First-principles data

Crystal	Case	Method	Quadrupole coupling eQVzz/h of ²⁵Mg [MHz]	Net spin on the atom (in its Voronoi cell) [electrons]
β-Si₃N₄	(Mg(Si)–Si(N)) defect complex, charge -2, spin 1/2, on the N site with 3 Si at a mean 1.74 Å, about Cs symmetry, nucleus: Mg with 4 N at 1.89 to 2.29 Å and 1 Si at 2.46 Å, part of the defect, 2.46 Å from the atom with the most spin	PBEsol on HSE06 geometries	20.1	0.099